DFT results

Formula  Case  Functional  Shortest Ru–C distance [angstrom]
gaseous Ru(vtms)(CO)3⁻  doublet, rearranged, anion of: tricarbonyl(vinyltrimethylsilane)ruthenium  ωB97X-D3(BJ)  1.869